{"formula": "a-InGaZnO4 model prepared by cooling at 3 K/ps", "case": "Ga atom (neighbours O at 1.81, 1.85 and 1.94 Å; nearest metal Zn at 2.99 Å; 1.82 Å from the defect) with the most spin in its sphere at an O vacancy (charge +1; the missing O was bonded to 1 In, 1 Ga and 2 Zn; nearest metals Ga at 1.8 Å, Zn at 2.1 Å, Zn at 2.5 Å, In at 2.6 Å and Ga at 3.5 Å)", "xc": "LAK on r²SCAN geometries", "remark": "a learned potential made the glass; it may ionize in a larger cell; this form is never the stable one in HSE06", "net s spin on the atom (in its PAW sphere) [electrons]": 0.071, "net p spin on the atom (in its PAW sphere) [electrons]": 0.075, "net d spin on the atom (in its PAW sphere) [electrons]": 0.010}
{"formula": "monoclinic HfO2", "case": "W on the Hf site, charge +1, spin 1/2, about C1 symmetry, nucleus: O with 1 W at 1.91 Å and 2 Hf at 2.15 to 2.19 Å, 1.91 Å from the atom with the most spin", "xc": "r²SCAN on HSE06 geometries", "quadrupole coupling eQVzz/h of ¹⁷O [MHz]": 2.65, "net spin on the atom (in its Voronoi cell) [electrons]": 0.031}
{"formula": "initially clean, siloxane-terminated α-quartz SiO2(0001) with 0.7 O/nm² replaced by Cl (2 Cl per O)", "case": "reaction O(surface) + 2 HCl(g) → 2 Cl(surface) + H2O(g), 1.44 nm^2 surface supercell", "xc": "(RPA+rSE)@PBEsol//r²SCAN+rVV10", "remark": "not checked against measurements", "mean reaction energy (from zero up to this coverage) [eV]": 0.39}
{"formula": "bare α-Al2O3(0001)", "case": "surface Al atom (bonded to 3 O, and to I of the adsorbate; 0.5 Å above the adsorbate-free surface's top heavy atom) beside reacted TiI4 (split into I3Ti (on Al and O) and I (on Al)), coverage 0.73 per nm²", "xc": "HSE06 ΔSCF on r²SCAN+rVV10 geometries", "remark": "its lab check passed, but had no case like this; its calibration, in a metal, may not carry over; other products may be lower", "core-level Al 2p3/2 binding energy (from the vacuum level of the adsorbate-free surface, calibrated to one measured line) [eV]": 77.69}
{"formula": "the gas-phase ion-pair formation e⁻ + IrF2(NH2) → IrF(NH2)⁺ + F⁻ + e⁻", "xc": "B2GP-PLYP-D3(BJ)//ωB97X-D3(BJ)", "remark": "not checked against measurements; spin-contaminated", "thermochemical threshold energy at 0 K [eV]": 9.79}
{"formula": "bare (100)-oriented silicon surface with asymmetric dimers in a primitive (2×2) pattern", "case": "surface Si atom (bonded to 3 Si, and to S of the adsorbate; 0.4 Å below the adsorbate-free surface's top heavy atom) beside reacted SF6 (split into F3S (on Si) and 3 × F (on Si)), adsorption density 0.85 nm⁻²", "xc": "r²SCAN ΔSCF on r²SCAN+rVV10 geometries", "remark": "its lab check passed, but had no case like this; other products may be lower", "core-level Si 2p3/2 binding energy (from the vacuum level of the adsorbate-free surface, calibrated to one measured line) [eV]": 104.92, "core-level Si 2p3/2 binding-energy shift (relative to the substrate's own line) [eV]": 0.68, "initial-state part of the Si 2p3/2 shift (relative to the substrate's own line) [eV]": 0.52, "final-state (screening) part of the Si 2p3/2 shift (relative to the substrate's own line) [eV]": 0.16}
{"formula": "AlMe3 adsorbed on hydroxylated wurtzite ZnO(10-10), with 3.0 terminal OH, 3.0 bridging OH and 3.0 H2O per nm²", "case": "coverage 0.75 per nm², intact", "xc": "r²SCAN+rVV10", "remark": "a bond of the surface opens", "deformation energy of the surface [eV]": 0.64, "deformation energy of the adsorbate [eV]": 0.44, "interaction energy of the deformed adsorbate and surface [eV]": -2.71, "nonlocal dispersion term of the adsorption energy [eV]": -0.35}
{"formula": "CF2 adsorbed on Ge(100)-(2×1), with one H on each dimer atom", "case": "coverage 0.78 per nm², intact", "xc": "HSE06-D3//r²SCAN+rVV10", "remark": "not checked against measurements; at best metastable, as a reacted form is lower in r2SCAN+rVV10", "adsorption energy (negative if bound) [eV]": -0.13}